DFT results

Task: estimate the PET-OMat-S (machine-learned potential) result for Hf3IrAl3Si2 (P-62m, No. 189).
Answer: elastic stiffness constant C44 92.65 GPa, VRH Poisson's ratio 0.299, speed of sound (longitudinal, polycrystalline) 4.942 km/s, aggregate shear-wave velocity V_S 2.647 km/s and Debye temperature (elastic) 343.6 K

Task: estimate the BEEF-vdW result for the (010) surface of Ba3MoO6 (C2/m) (9.1 Å film) (remark: doubtful: the cells may differ in a second way, such as a distortion that only some of them made, so their differences needn't come from the stated change).
Answer: ionisation energy 5.00 eV